## amorphous HfO₂ film surface with an areal OH density of 6.7/nm², reaction O-H* + HfCl4 → O-HfCl3* + HCl at a full inhibitor layer of isopropanol (bound by iPrOH + OH* → C3H7O* + H2O; 5.0 per nm²), 1.19 nm² of surface per supercell
r²SCAN+rVV10 results
remark: not checked against measurements; from a constrained structure, not a true saddle; one patch of a glass that a learned potential made
ΔE‡ relative to the separated reactants: 1.82 eV
transition-state energy relative to the adsorbed state: 2.27 eV
ΔE_TS = E_TS(with inhibitor) − E_TS(without inhibitor), best site on each surface: 3.46 eV